DFT results

Calculations on a (11$\bar{2}$0)-oriented trigonal MgCd$_{3}$SeTe$_{3}$ surface [#156] (d$_{slab}$ = 6.8 Å) with HSE yield a computed band-gap energy of 2.67 eV.